Computed values

At the B3LYP-D4/C-PCM with no outer waters level, [Ge(OH)₂(H₂O)] in water (trigonal-pyramidal geometry, singlet state) shows a bond length from Ge to hydroxide of 1.859 Å and a bond length from Ge to water of 2.290 Å.